Formula	Symmetry	Theory	Result
V$_2$CrNiIr$_2$Al$_2$	P$\bar{4}$m2, tetragonal	r2SCAN meta-GGA	mean Bader basin volume (V) 9.4 Å³; mean Bader basin volume (Cr) 12.1 Å³; mean Bader basin volume (Ni) 13.7 Å³; mean Bader basin volume (Ir) 24.9 Å³; mean Bader basin volume (Al) 5.2 Å³
Cu2O(SeO4)	C2/m	r2SCAN+U	mean Bader basin volume (Cu) 10.1 Å³; mean Bader basin volume (Se) 8.2 Å³; mean Bader basin volume (O) 14.4 Å³
Fe$_2$(PO$_4$)Cl	C2/c, monoclinic	r2SCAN+U	mean Bader basin volume (Fe) 10.4 Å³; mean Bader basin volume (P) 2.8 Å³; mean Bader basin volume (O) 14.7 Å³; mean Bader basin volume (Cl) 26.5 Å³
RbLiThS3	Cmcm	r2SCAN+rVV10	mean Bader basin volume (Rb) 28.2 Å³; mean Bader basin volume (Li) 3.4 Å³; mean Bader basin volume (Th) 21.0 Å³; mean Bader basin volume (S) 35.4 Å³